{"compound": "TiSiC2", "space_group": "P-4m2", "system": "-2.4% (110) biaxial strain, out-of-plane dimension fixed", "method": "HSEsol", "remark": "doubtful: the step to a band edge, which was taken from another method's bands, may not hold here", "calculated band gap [eV]": 1.51}
{"compound": "Ga2AlN3", "space_group": "I-4m2", "method": "PET-OMAD-S (machine-learned potential)", "shear modulus (Hill average) [GPa]": 103.7, "Young's modulus (Hill average) [GPa]": 262.2, "elastic constant C11 [GPa]": 354.3, "elastic constant C12 [GPa]": 59.57, "elastic constant C13 [GPa]": 143.9, "elastic constant C33 [GPa]": 265.7}
{"compound": "rock-salt ScBi", "space_group": "Fm-3m", "method": "revTPSS", "bulk modulus [GPa]": 63}
{"compound": "cubic BaCl2", "space_group": "Fm-3m", "method": "WC", "calculated smallest direct gap [eV]": 5.621}